With r2SCAN, we obtain for Sc2InGaO6 [R3] a me* of 0.44 m₀. Calculations on LiAuCu [Imma, orthorhombic] with r2SCAN yield a D(E) averaged from about 0.4 eV below to about 0.4 eV above EF of 0.286 states/eV per atom. Calculations on Al_Ge in Ge-IV (1 out of 32) with optB86b-vdW yield a D(E) averaged from about 0.4 eV below to about 0.4 eV above EF of 0.174 states/eV per atom. Calculations on ordered GaP0.5As0.5 [Cm, monoclinic] with PET-MAD-S 1.6 (machine-learned potential) yield an average volume per atom of 21.5 A^3/atom. Calculations on a neutral H interstitial in AgAl [P3m1] (32-atom cell) with PBEsol yield a largest displacement of a host atom of 0.044 Å. Calculations on AgAl3 [C2/m, monoclinic] with PBEsol yield a shortest nearest-neighbor distance of 2.737 Å. With r2SCAN, we obtain for TiVC2 [P4/mmm, tetragonal] a softest optical mode frequency at q = 0 (negative if unstable) of 281.0 1/cm. Calculations on a CdHgSTe(11-20) slab [R3m, rhombohedral] (slab thickness = 4.4 Å) with r2SCAN yield a surface energy γ of 0.16 J m⁻². With PBEsol, we obtain for Ta_Nb in HfNbCN [R3m, rhombohedral] (1 out of 7) a ΔE_sub of -0.02 eV. With PBE, we obtain for the (110) surface of chalcopyrite CuGaSe2 [I-42d] (4.0 Å film) a calculated lowest direct band-gap energy E_dir of 1.883 eV. Experimentally, bulk CuGaSe2 (chalcopyrite, I-42d) has a band gap of 1.63 eV (298 K, one of two listed values). Calculations on the (11-20) surface of L11 PtPd [R-3m] (7.0 Å film) with LDA yield a work function of 5.11 eV. With PBEsol, we obtain for ordered Sn0.125Si0.875 [P3m1, trigonal] a D(E) averaged from about 0.4 eV below to about 0.4 eV above EF of 0.099 states/eV per atom. Calculations on a free-standing 2D crystal of SnSSe [P63mc, hexagonal] (1L) with PBE+D3(BJ) yield a mean nearest-neighbor separation of 2.640 Å, a thickness excluding van der Waals radii of 3.086 Å and a unit cell dimension a of 3.742 Å. With PBEsol, we obtain for the (11-20) surface of wurtzite GaAs [P63mc] (4.0 Å film) an electron affinity of 3.79 eV. When GaAs (F-43m) is measured, the electron affinity is 4.07 eV (p-type). With r2SCAN, we obtain for a free-standing 2D crystal of ordered GeS0.25Se0.75 [Pmc21, orthorhombic] (1L) (remark: doubtful: it includes the strain energy of another functional's geometry) a formation energy from the elements of -0.15 eV atom⁻¹. Calculations on the (110) surface plane of white tin (Sn) (slab thickness = 8.4 Å) with PBEsol (remark: doubtful: it includes the strain energy of another functional's geometry) yield a surface energy γ of 0.60 J m⁻². Experiment gives Sn (I41/amd) a mean surface energy of 0.685 J/m² (in Sn vapour, wire stretching).